DFT results

## HF-facilitated reaction of water with Si(OH)2F-F that breaks the Si–F bond in aqueous solution, 3 added explicit waters, c(etchant) = 1 mol/L, associative path instead of the lowest path located
ωB97M-V/C-PCM//B3LYP-D4 results
remark: this method missed its lab check
maximum Gibbs energy rise from the reactants or any minimum to a later transition state at 25 °C: 69.6 kJ mol⁻¹

## aqueous cleavage of the Ga-N bond of [Ga(OH)3-NH2]⁻ (a cluster model of GaN in an alkali) by HF with H3O⁺, 3 more waters included explicitly, 1 mol dm⁻³ etchant with its components already associated, metal first takes up the new ligand
r²SCAN-D4/SMD//B3LYP-D4 results
remark: this method missed its lab check; the metal has fewer neighbors than in many solids, so may react far more easily than its film; the metal may hold too few waters; ωB97M-V's barriers on metals are below measured ones
maximum Gibbs energy rise from the reactants or any minimum to a later transition state at 25 °C: 33.8 kJ mol⁻¹
base-10 logarithm of the per-bond Eyring rate in s⁻¹ at 25 °C and a pre-associated etchant concentration of 1 mol L⁻¹: 6.9

## the aqueous oxidation of the Si-Si bond of SiH(OH)-SiH2 in the ring SiH(OH)(SiH2)4 (a cluster model of amorphous silicon) by peracetic acid, 3 further explicit waters, etchant at 1 mol/L, multistep oxidation
ωB97M-V/C-PCM//B3LYP-D4 results
remark: this method missed its lab check
maximum Gibbs energy rise from the reactants or any minimum to a later transition state at 25 °C: 83.0 kJ mol⁻¹
per-bond log10 TST rate (rate in s⁻¹) for 1 M etchant at T = 25 °C: -1.8

## the aqueous cleavage of the Si-Cl bond of Si(OSiH3)2(OH)-Cl (a cluster model of SiO2 with leftover Cl) by OH⁻, 3 further explicit waters, etchant at 1 mol/L, direct path with no adduct
r²SCAN-D4/SMD//B3LYP-D4 results
remark: this method missed its lab check
maximum Gibbs energy rise from the reactants or any minimum to a later transition state at 25 °C: 47.6 kJ mol⁻¹
per-bond log10 TST rate (rate in s⁻¹) for 1 M etchant at T = 25 °C: 4.4

## Si(GeH3)(SiH3)(OH)-H + H2O2 reaction (aqueous Si-H oxidation, cluster model of SiGe), extra explicit H2O: 3, etchant: 1 mol/L, path: alternative to lowest found, mechanism: multistep oxidation
ωB97M-V/C-PCM//B3LYP-D4 results
remark: this method missed its lab check
maximum Gibbs energy rise from the reactants or any minimum to a later transition state at 25 °C: 135.1 kJ mol⁻¹

## Si–Si bond cleavage by water in the Si cluster model Si(SiH3)2(OH)-SiH3 in the aqueous phase, 2 further explicit waters, in pure water, a second alternative to the lowest path found, direct path with no adduct
r²SCAN-D4/SMD//B3LYP-D4 results
remark: this method missed its lab check
maximum Gibbs energy rise from the reactants or any minimum to a later transition state at 25 °C: 111.4 kJ mol⁻¹

## F⁻ attack on a Si(OH)F2-OSiH3 cluster representing SiO2 with Si–O bond rupture in aqueous medium, 1 further explicit water, etchant at 1 mol/L, associative path
LC-ωPBE-D3(BJ)/SMD//B3LYP-D4 results
remark: this method missed its lab check; with so few waters the separated reactants lie too high, so the etchant seems too reactive
maximum Gibbs energy rise from the reactants or any minimum to a later transition state at 25 °C: 84.4 kJ mol⁻¹
per-bond log10 TST rate (rate in s⁻¹) for 1 M etchant at T = 25 °C: -2.0

## the aqueous cleavage of the Si-O bond of Si(OSiH3)2Cl-OSiH3 (a cluster model of SiO2) by HF2⁻, 3 further explicit waters, etchant at 1 mol/L, associative path
LC-ωPBE-D3(BJ)/SMD//B3LYP-D4 results
remark: this method missed its lab check
maximum Gibbs energy rise from the reactants or any minimum to a later transition state at 25 °C: 53.5 kJ mol⁻¹
per-bond log10 TST rate (rate in s⁻¹) for 1 M etchant at T = 25 °C: 3.4

## hydrolytic scission of the Si–N linkage of SiF3-NHSiH3, a molecular model of silicon nitride, facilitated by 1,2-diaminoethane in aqueous medium, associative attack at 1 molar etchant, with 3 more water molecules included explicitly
ωB97M-V/C-PCM//B3LYP-D4 results
remark: this method missed its lab check; another path, with a much lower barrier, may be taken instead; ωB97M-V's Si-N barriers are far below those from measured etch rates
maximum Gibbs energy rise from the reactants or any minimum to a later transition state at 25 °C: 43.0 kJ mol⁻¹
per-bond log10 TST rate (rate in s⁻¹) for 1 M etchant at T = 25 °C: 5.3

## the aqueous cleavage of the Ge-N bond of Ge(OH)3-NHGeH3 (a cluster model of germanium oxynitride) by HF2⁻, 3 further explicit waters, etchant at 1 mol/L, an alternative to the lowest path found, associative path
ωB97M-V/C-PCM//B3LYP-D4 results
remark: this method missed its lab check
maximum Gibbs energy rise from the reactants or any minimum to a later transition state at 25 °C: 34.7 kJ mol⁻¹

## aqueous Si(CH2SiH3)2(OH)-CH2SiH3 + HF2⁻ reaction (Si-C bond broken, SiC or SiCO cluster model), associative attack at 1 molar etchant, with 3 more water molecules included explicitly
r²SCAN-D4/SMD//B3LYP-D4 results
remark: this method missed its lab check
maximum Gibbs energy rise from the reactants or any minimum to a later transition state at 25 °C: 147.8 kJ mol⁻¹
per-bond log10 TST rate (rate in s⁻¹) for 1 M etchant at T = 25 °C: -13.1

## aqueous cleavage of the Si-Si bond of SiH3-SiH3 (a cluster model of silicon) by F⁻ with NH4⁺, 3 extra explicit H2O, [preassociated etchant] = 1 M, associative alternative to the lowest-energy path found
DLPNO-CCSD(T)/CBS//B3LYP-D4 plus ωB97M-V/SMD solvation results
remark: this method missed its lab check; rough, as a constrained structure stands in for a saddle
maximum Gibbs energy rise from the reactants or any minimum to a later transition state at 25 °C: 110.9 kJ mol⁻¹

## hydrolytic Si–N scission by liquid H2O in a Si(NH2)2F-NHSiH3 cluster representing silicon nitride, extra explicit H2O: 3, medium: pure water, mechanism: associative
ωB97M-V/SMD//B3LYP-D4 results
remark: this method missed its lab check; ωB97M-V's Si-N barriers are far below those from measured etch rates
maximum Gibbs energy rise from the reactants or any minimum to a later transition state at 25 °C: 64.3 kJ mol⁻¹
log10 of the pseudo-first-order Eyring rate constant per bond in s⁻¹ at 25 °C in pure water: 1.5

## aqueous reaction Si(NHSiH3)(OH)2-NHSiH3 + HF2⁻ (Si–N scission, SiN_x cluster model), associative attack at 1 molar etchant, with 3 more water molecules included explicitly
LC-ωPBE-D3(BJ)/SMD//B3LYP-D4 results
remark: this method missed its lab check; ωB97M-V's Si-N barriers are far below those from measured etch rates
maximum Gibbs energy rise from the reactants or any minimum to a later transition state at 25 °C: 58.8 kJ mol⁻¹
per-bond log10 TST rate (rate in s⁻¹) for 1 M etchant at T = 25 °C: 2.5

## the aqueous cleavage of the Si-F bond of Si(OSiH3)3-F (a cluster model of fluorinated SiO2) by water (helped by NH3), 3 further explicit waters, etchant at 1 mol/L, an alternative to the lowest path found, associative path
ωB97M-V/SMD//B3LYP-D4 results
remark: this method missed its lab check
maximum Gibbs energy rise from the reactants or any minimum to a later transition state at 25 °C: 53.3 kJ mol⁻¹

## aqueous-phase H3PO4 attack cleaving the Zr–N linkage of the Zr(OH)3-NH2 cluster representing an oxidized zirconium nitride surface, explicit solvation by 3 extra H2O, etchant conc. 1 M, alternate mechanism to the lowest found, via initial addition of the new ligand to the metal
r²SCAN-D4/SMD//B3LYP-D4 results
remark: this method missed its lab check; rough, as a constrained structure stands in for a saddle; the metal has fewer neighbors than in many solids, so may react far more easily than its film; the metal may hold too few waters; ωB97M-V's barriers on metals are below measured ones
maximum Gibbs energy rise from the reactants or any minimum to a later transition state at 25 °C: 43.4 kJ mol⁻¹

## Si-Si bond cleavage in Si(SiH3)2(OH)-SiH3 (a cluster model of silicon) by F⁻ in aqueous solution, 4 added explicit waters, c(etchant) = 1 mol/L, associative path instead of the lowest path located
LC-ωPBE-D3(BJ)/SMD//B3LYP-D4 results
remark: this method missed its lab check
maximum Gibbs energy rise from the reactants or any minimum to a later transition state at 25 °C: 85.8 kJ mol⁻¹

## aqueous reaction Si(NH2)2F-NHSiH3 + H2F3⁻ (Si–N scission, SiN_x cluster model), associative attack at 1 molar etchant, with 3 more water molecules included explicitly
ωB97M-V/C-PCM//B3LYP-D4 results
remark: this method missed its lab check; probably overstates the barrier, as another protonated group would leave first; ωB97M-V's Si-N barriers are far below those from measured etch rates
maximum Gibbs energy rise from the reactants or any minimum to a later transition state at 25 °C: 50.3 kJ mol⁻¹
per-bond log10 TST rate (rate in s⁻¹) for 1 M etchant at T = 25 °C: 4.0

## aqueous SiCl3-Cl + HF2⁻ reaction (Si-Cl bond broken), associative attack at 1 molar etchant, with 3 more water molecules included explicitly
r²SCAN-D4/SMD//B3LYP-D4 results
remark: this method missed its lab check
maximum Gibbs energy rise from the reactants or any minimum to a later transition state at 25 °C: 45.3 kJ mol⁻¹
per-bond log10 TST rate (rate in s⁻¹) for 1 M etchant at T = 25 °C: 4.9

## Si-Cl bond scission by H3PO4 in the halogen-etched Si model cluster Si(SiH3)3-Cl in water, associative attack at 1 molar etchant, with 3 more water molecules included explicitly
PBE0-D3(BJ)/SMD//B3LYP-D4 results
remark: this method missed its lab check; rough, as its top isn't a saddle
maximum Gibbs energy rise from the reactants or any minimum to a later transition state at 25 °C: 73.1 kJ mol⁻¹
per-bond log10 TST rate (rate in s⁻¹) for 1 M etchant at T = 25 °C: 0.0

## HF-induced splitting of SiH(OH)2-GeH3 (SiGe model cluster) at its Si–Ge bond under aqueous conditions, associative attack at 1 molar etchant, with 3 more water molecules included explicitly
LC-ωPBE-D3(BJ)/SMD//B3LYP-D4 results
remark: this method missed its lab check; ωB97M-V's barriers for Ge and SiGe are far above those from measured etch rates
maximum Gibbs energy rise from the reactants or any minimum to a later transition state at 25 °C: 74.0 kJ mol⁻¹
per-bond log10 TST rate (rate in s⁻¹) for 1 M etchant at T = 25 °C: -0.2

## cleavage of the Si–N bond in the silicon nitride model cluster Si(NH2)3-NH2 by aqueous HF2⁻ in the presence of NH4⁺, 3 additional explicit water molecules, 1 M preassociated etchant, associative pathway
PBE0-D3(BJ)/SMD//B3LYP-D4 results
remark: this method missed its lab check; ωB97M-V's Si-N barriers are far below those from measured etch rates
maximum Gibbs energy rise from the reactants or any minimum to a later transition state at 25 °C: 26.0 kJ mol⁻¹
base-10 logarithm of the per-bond Eyring rate in s⁻¹ at 25 °C and a pre-associated etchant concentration of 1 mol L⁻¹: 8.2

## aqueous reaction Si(OH)3-NH2 + F⁻ + NH4⁺ (Si–N cleavage, silicon nitride cluster model), 3 extra explicit H2O, [preassociated etchant] = 1 M, associative alternative to the lowest-energy path found
PBE0-D3(BJ)/SMD//B3LYP-D4 results
remark: this method missed its lab check; ωB97M-V's Si-N barriers are far below those from measured etch rates
maximum Gibbs energy rise from the reactants or any minimum to a later transition state at 25 °C: 41.0 kJ mol⁻¹

## aqueous Si-N acid hydrolysis of Si(OH)3-NHSi(OH)3 (SiN cluster model) with H3O⁺, associative attack at 1 molar etchant, with 3 more water molecules included explicitly
PBE0-D3(BJ)/SMD//B3LYP-D4 results
remark: this method missed its lab check; ωB97M-V's Si-N barriers are far below those from measured etch rates
maximum Gibbs energy rise from the reactants or any minimum to a later transition state at 25 °C: 41.7 kJ mol⁻¹
per-bond log10 TST rate (rate in s⁻¹) for 1 M etchant at T = 25 °C: 5.5

## aqueous cleavage of the Si-Si bond of SiH-Si under the dimer of a nine-atom cage cut from Si(100) and capped with H (a cluster model of silicon) by water, extra explicit H2O: 3, medium: pure water, mechanism: direct with no adduct
ωB97M-V/SMD//B3LYP-D4 results
remark: this method missed its lab check
maximum Gibbs energy rise from the reactants or any minimum to a later transition state at 25 °C: 128.7 kJ mol⁻¹
log10 of the pseudo-first-order Eyring rate constant per bond in s⁻¹ at 25 °C in pure water: -9.7

## aqueous cleavage of the Si-H bond of Si-H at a corner of a ten-atom cage cut from silicon and capped with H, as on a (111) face (a cluster model of silicon) by water, extra explicit H2O: 3, medium: pure water, mechanism: associative
ωB97M-V/SMD//B3LYP-D4 results
remark: this method missed its lab check
maximum Gibbs energy rise from the reactants or any minimum to a later transition state at 25 °C: 148.5 kJ mol⁻¹
log10 of the pseudo-first-order Eyring rate constant per bond in s⁻¹ at 25 °C in pure water: -13.2

## aqueous cleavage of the Al-O bond of Al(OH)2(H2O)-OSi(OH)3 (a cluster model of a silicate of Al) by acid hydrolysis with H3O⁺, reactants plus 3 explicit H2O, etchant conc. 1 M, hydrolysis route
ωB97M-V/C-PCM//B3LYP-D4 results
remark: this method missed its lab check; the metal has fewer neighbors than in many solids, so may react far more easily than its film; the metal may hold too few waters; ωB97M-V's barriers on metals are below measured ones; forms with a further bridge, which can be much lower, were left out
maximum Gibbs energy rise from the reactants or any minimum to a later transition state at 25 °C: 37.4 kJ mol⁻¹
per-bond log10 TST rate (rate in s⁻¹) for 1 M etchant at T = 25 °C: 6.2

## aqueous reaction Si(OH)2NH(SiH2NH) (ring cluster model of silicon nitride) + HF2⁻ with Si–N cleavage at Si(OH)2-NH, associative attack at 1 molar etchant, with 3 more water molecules included explicitly
r²SCAN-D4/SMD//B3LYP-D4 results
remark: this method missed its lab check; ωB97M-V's Si-N barriers are far below those from measured etch rates
maximum Gibbs energy rise from the reactants or any minimum to a later transition state at 25 °C: 31.8 kJ mol⁻¹
per-bond log10 TST rate (rate in s⁻¹) for 1 M etchant at T = 25 °C: 7.2

## Si-H bond cleavage in Si(SiH3)F2-H (Si cluster model) by aqueous F⁻, associative attack at 1 molar etchant, with 3 more water molecules included explicitly
DLPNO-CCSD(T)/CBS//B3LYP-D4 plus ωB97M-V/SMD solvation results
remark: this method missed its lab check
overall free-energy barrier ΔG‡ (25 °C, largest climb from the reactants or any earlier minimum, even an off-pathway one): 100.0 kJ mol⁻¹
per-bond log10 TST rate (rate in s⁻¹) for 1 M etchant at T = 25 °C: -4.7

## aqueous cleavage of the Y-O bond of Y(OH)2(H2O)-OSi(OH)3 (a cluster model of a silicate of Y) by acid hydrolysis with H3O⁺, reactants plus 3 explicit H2O, etchant conc. 1 M, hydrolysis route
r²SCAN-D4/SMD//B3LYP-D4 results
remark: this method missed its lab check; the metal has fewer neighbors than in many solids, so may react far more easily than its film; the metal may hold too few waters; ωB97M-V's barriers on metals are below measured ones; forms with a further bridge, which can be much lower, were left out
maximum Gibbs energy rise from the reactants or any minimum to a later transition state at 25 °C: 31.2 kJ mol⁻¹
per-bond log10 TST rate (rate in s⁻¹) for 1 M etchant at T = 25 °C: 7.3

## the aqueous cleavage of the Ge-Ge bond of GeH2(GeH3)-GeH3 (a cluster model of germanium) by OH⁻ with N(CH3)4⁺, 3 further explicit waters, etchant at 1 mol/L, its parts already together, direct path with no adduct
PBE0-D3(BJ)/SMD//B3LYP-D4 results
remark: this method missed its lab check; ωB97M-V's barriers for Ge and SiGe are far above those from measured etch rates
maximum Gibbs energy rise from the reactants or any minimum to a later transition state at 25 °C: 96.7 kJ mol⁻¹
base-10 logarithm of the per-bond Eyring rate in s⁻¹ at 25 °C and a pre-associated etchant concentration of 1 mol L⁻¹: -4.1

## aqueous cleavage of the Si-H bond of Si(SiH3)3-H (a cluster model of silicon) by water (helped by ethylenediamine), associative attack at 1 molar etchant, with 3 more water molecules included explicitly
ωB97M-V/C-PCM//B3LYP-D4 results
remark: this method missed its lab check
maximum Gibbs energy rise from the reactants or any minimum to a later transition state at 25 °C: 91.3 kJ mol⁻¹
per-bond log10 TST rate (rate in s⁻¹) for 1 M etchant at T = 25 °C: -3.2